Calculations on the reaction MoHCp(CO)3* → MoH(cyclo[CCHCHCHCH])(CO)3* + H* on Mo(110) precovered with 1.7 (Cp) per nm² (1.75 nm² cell) with harmonic transition-state theory on rev-vdW-DF2 (remark: this method missed its lab check on clean surfaces' barriers; an adsorbed state may be short-lived; it may split as it lands; the barrier may be too high, as the path starts above the reactants' lowest state; may be too fast, as any rise to the separated fragments isn't counted) yield a 200 °C forward rate constant, log10(k/s⁻¹) of -4.6, a 300 °C forward rate constant, log10(k/s⁻¹) of -1.4 and a 400 °C forward rate constant, log10(k/s⁻¹) of 0.8.
With r2SCAN molecular dynamics, we obtain for the recoil ejection of F from the surface of aminated monoclinic HfO2(001), with 3.8 bridging NH2 and 3.8 bridging OH per nm², then modified (added HF: 0.9 per nm²) (F atom 1.60 Å below the topmost atom, with 2 F-Hf bonds to the surface, 10.18 eV recoil along the outward surface normal, 1.06 nm² cell, 0 K, single trajectory) (remark: the fragment may still share charge with the slab where its flight was stopped) a restoring force F acting on the recoiling F atom at 42.93 fs of 1.00 eV/Å, a restoring force F acting on the recoiling F atom at 49.37 fs of 0.85 eV/Å, a restoring force F acting on the recoiling F atom at 57.42 fs of 0.75 eV/Å, a restoring force F acting on the recoiling F atom at 65.81 fs of 0.51 eV/Å and a restoring force F acting on the recoiling F atom at 74.47 fs of 0.46 eV/Å.
Calculations on an adlayer of CN on Al-terminated NiAl(100) (1.0 nm² cell) with optB88-vdW//rev-vdW-DF2 (remark: not checked against measurements; the surface itself rearranges; at best metastable in rev-vdW-DF2) yield an average formation energy ΔE_form per adsorbed species at 10.0 adsorbates/nm², with gaseous CH4, NH3 and H2 as references of 2.16 eV and an average formation energy ΔE_form per adsorbed species at 12.1 adsorbates/nm², with gaseous CH4, NH3 and H2 as references of 2.48 eV.
Calculations on diffusion of C toward the bulk at the Al/Rh-terminated RhAl(110) surface (1.3 C nm⁻², initial state: lowest-energy site ≤ 2.15 Å deep, final state: lowest-energy site 2.15–4.3 Å deep) with rev-vdW-DF2 (remark: not checked against measurements; not the effective barrier, as the route passes a lower minimum that would trap the atom) yield a saddle-point energy relative to the initial site, ZPE not included of 1.78 eV.
With DFT-HSE06, we obtain for a Hf dopant on a Si site complexed with a S dopant on an O site (Hf_{Si}–S_{O}) in low quartz (SiO2) (charge +3, spin 1/2, about C1 symmetry, nucleus: Si with 3 O at 1.59 Å and 1 S at 2.34 Å, 2.34 Å from the atom with the most spin) (remark: the isotropic part lacks core polarization) an eigenvalue of A(²⁹Si) closest to zero of 19.0 MHz, a ²⁹Si hyperfine parameter A2 (principal values ordered by magnitude) of 19.6 MHz and a largest-magnitude principal component of A(²⁹Si) of 21.4 MHz.
Calculations on a surface Si atom (bonded to H and 2 Si; 0.1 Å above the adsorbate-free surface's top heavy atom) beside adsorbed atomic H on (2×1)-reconstructed Si(100) surface with each dimer atom capped by one H (coverage = 0.85/nm2) with r2SCAN ΔSCF on r2SCAN+rVV10 geometries (remark: its lab check passed, but had no case like this; a bond of the surface opens) yield an initial-state contribution to the substrate-referenced silicon 2p3/2 binding-energy shift of 0.05 eV.
With binary-encounter-Bethe (BEB) theory on G0W0 levels//ωB97X-D3(BJ), we obtain for gaseous BMe(NH2)2 (name: diamino(methyl)borane) (remark: this method missed its lab check) a maximum total electron ionization cross section σ_max of 10.8 Å².
With r2SCAN+rVV10//rev-vdW-DF2, we obtain for NH3 adsorbed on Sc/Si-terminated ScSi(010) (axes c < a < b) (remark: the same calculation in rev-vdW-DF2 missed its lab check on binding energies) a harmonic Gibbs free energy of adsorption at 10 Pa and 200 °C of -0.04 eV, a harmonic Gibbs free energy of adsorption at 10 Pa and 300 °C of 0.17 eV and a harmonic Gibbs free energy of adsorption at 10 Pa and 400 °C of 0.37 eV.